{"formula": "Al2PSb", "sg": "P3m1", "case": "at 4 GPa", "xc": "PBEsol+D3", "V/N [Å³ per atom]": 22.9}
{"formula": "Cs2POF5", "sg": "I4mm", "xc": "DFT (LDA)", "V/N [Å³ per atom]": 18.0}